Calculated properties

crystal  space group  theory  theoretical electronic band gap [eV]
Ga3OCl5  P21/c  HSE  5.05